DFT results

CaHfTeO6 in P312 by r2SCAN+rVV10 → bulk elastic modulus 110 GPa
AgCu2TaTe4 in P-42m, (001) facet, slab: large by the study of adsorption in HSE06 (starting from r2SCAN's structures) → energy of adsorption of CO from the Heyd–Scuseria–Ernzerhof (HSE06) functional -0.73 eV
BeSiB2 in P42/mmc by r2SCAN → magnetic moment per atom 0.00 μB per atom
BaTa3W3N9 in P31m by r2SCAN → shear modulus G 80 GPa, modulus of elasticity 206 GPa
YAlO3 in Imma by r2SCAN → ρ 5.38 g/cm^3, E_coh 6.86 eV per atom [expt.: YAlO3 (perovskite, Pnma): density = 5.37 g/cm³ (single crystal)]
Ti2Si in P6222 by r2SCAN → atomic volume 15.5 Å3/atom
W3Os2SiC in Fd-3m, (100) facet by PBEsol → electron work function 4.35 eV
CaPd7 in P63/mmc by r2SCAN → E_f -0.27 eV per atom
RuAsTe in P21/c, interstitial H atom (H_i) by r2SCAN+rVV10, against HSE06's band edges → formation energy of H_i⁺ at the VBM 0.65 eV
LuPaO4 in R-3m by HSE06 → calculated minimum direct band gap 5.00 eV, ρ 10.32 g/cm^3
TlIn5GaO9F3 in P1 by r2SCAN+rVV10 → bulk elastic modulus 159 GPa
Co2Cr3O12 in P21/c by r2SCAN → ρ 3.61 g/cm^3, energy relative to the most stable decomposition products 5 meV/atom, E_coh 4.75 eV per atom